Simulation summary

Crystal; Symmetry; Method; E_form [eV/atom]
Rb2Cu2TiS4; P4_2/mcm, #132; r²SCAN; -1.24